DFT results

Formula, Symmetry, System, Method, Remark, Result
Au2NbTa, Cmm2, "(010) facet, 4.2 Å film", r2SCAN, -, mean distance to the nearest neighbour 2.781 Å; distance between the film's outermost nuclei 2.276 Å; shortest distance between two atoms 2.685 Å
TaVO4, I41md, "neutral Ta vacancy (Vac_{Ta}), 36-atom cell, from the pure elements", HSE06, doubtful: it includes the strain energy of another functional's geometry, formation energy 8.88 eV